Calculated properties

compound, space group, case, method, remark, result, expt.
titanium dioxide (TiO2), P6222, "(10-11) facet, 7.8-Å-thick slab", PBEsol+U, -, surface energy 0.24 J/m2, "TiO2 (rutile, P42/mnm): mean surface energy = 2.2 J/m² (calorimetry)"
titanium monosilicide (TiSi), Cmmm, "(100) facet, 9.0-Å-thick slab", r²SCAN+rVV10, doubtful: it includes the strain energy of another functional's geometry, surface energy 1.90 J/m2, -
Zn2SSe, P3m1, "neutral Zn vacancy (VZn) (site 6 of 6), 36-atom supercell, referenced to the pure elements", PBE, -, formation energy 3.12 eV, -
B2 CoAl, Pm-3m, -, WC, doubtful, density of states within about 0.4 eV of the Fermi level 0.438 states/eV per atom, -
Ga4Al2As5N, Pm, "Hg substituting for Ga (site 2 of 4), 1 in 8", PBEsol, -, substitution energy 1.54 eV, -
In2SbBi(11-20) surface, R3m, 4.8-Å-thick slab, PW91, -, electron affinity 3.52 eV, -
D023 titanium trialuminide(100) surface, -, 7.8-Å-thick slab, PBE, -, density of states within about 0.2 eV of the Fermi level 0.630 states/eV per atom, -
TaNbC2 (tantalum niobium carbide), P-6m2, -, r²SCAN, -, lattice constant a 3.697 Å; lattice constant c 4.430 Å, -